First-principles data

- the gas-phase dissociative electron attachment e⁻ + PI3 → PI2 + I⁻: CCSD(T)//ωB97X-D3(BJ) (remark: not checked against measurements) thermodynamic threshold energy at 0 K -1.16 eV
- MoO2Cl2 adsorbate on TiN(111) with a mixed O/O-H termination (2:1) that completely fills the next-layer N sites, molecular adsorption, coverage 1.08 nm⁻²: rev-vdW-DF2 (remark: not checked against measurements; an idealized termination) adsorption energy, defined as E(adsorbate/surface) − E(surface) − E(free adsorbate) -0.99 eV